Calculated properties

compound; system; theory; remark; lower limit of log10 of the uptake rate on Cu(111) over that on SiOCH (150 °C); lower limit of log10 of the uptake rate on Cu(111) over that on SiOCH (250 °C); lower limit of log10 of the uptake rate on Cu(111) over that on SiOCH (350 °C); upper limit of log10 of the uptake rate on Cu(111) over that on SiOCH (150 °C); upper limit of log10 of the uptake rate on Cu(111) over that on SiOCH (250 °C); upper limit of log10 of the uptake rate on Cu(111) over that on SiOCH (350 °C)
bare Cu(111) versus methylated amorphous SiO2 (a model of SiOCH), with 2.8 Si-CH3 and 1.4 OH per nm²; initial uptake of methoxo(methyl)bis(methylcyclopentadienyl)hafnium with no inhibitor, precursor at 10 Pa; transition-state theory on optB88-vdW//r2SCAN+rVV10 (no better than guessing on published processes); "r2SCAN+rVV10 missed its lab check on sticking probabilities; first steps on ideal surfaces, not a film's selectivity; one patch of a glass that a learned potential made; the limits are for a further step that takes 1 s or no time; the slab may have a lower form; this approach missed its lab check on selectivity; uptake on Cu(111) may be too high"; -10.1; -8.5; -6.9; -1.9; -1.8; -1.4